orthorhombic ordered Sn0.5Si0.5O2 (Cmmm) by PBEsol => computed band gap 2.07 eV
monoclinic ordered Mg0.75Zn0.25GeO3 (C2) by PBEsol => V/N 11.0 Å3/atom
Ta3TiSi8 (C222), neutral H interstitial, 24-atom cell, from the pure elements by PBEsol => formation energy 0.86 eV
rhombohedral LiAl (R-3m), under +2% of biaxial strain in the (111) plane by PBE => density of electronic states g(E) within roughly 0.4 eV on either side of the Fermi level 0.170 states/eV per atom
(110)-oriented chalcopyrite MgSiAs2 surface, 6.3 Å film by r²SCAN (remark: doubtful: it includes the strain energy of another functional's geometry) => surface energy γ 0.76 J/m2
Fe5Ni (Cmmm) by SevenNet-0 (machine-learned potential) => heat of formation 0.01 eV/atom
(110)-oriented zinc-blende InSb surface (F-43m), 6.8 Å film by LDA => electron affinity χ 4.74 eV; vs experimental value: electron affinity = 4.59 eV (single crystal, (110) face, photoelectric threshold minus gap)
orthorhombic SnO (Pmn2_1), ultrathin sheet, 3 layers by rev-vdW-DF2 => reciprocal of the direction-averaged inverse hole effective mass 2.292 m_e
B9GeAl2Sb12 (P3m1), middle pair by PBE+D3(BJ) (remark: doubtful: the cells may differ in a second way, such as a distortion that only some of them made, so their differences needn't come from the stated change) => density of electronic states g(E) within roughly 0.4 eV on either side of the Fermi level 0.167 states/eV per atom
(010)-oriented monoclinic ordered AlP0.75As0.25 surface (Cm), 5.9 Å film by PBEsol => computed minimum direct band gap 0.295 eV
body-centered cubic Nb, substitutional Zr impurity (Zr_Nb), 1 in 32 by LDA => substitution energy 0.30 eV
Sr2ZrTiO6 (I4/m) by HSE06+D3(BJ) => computed minimum direct band gap 4.418 eV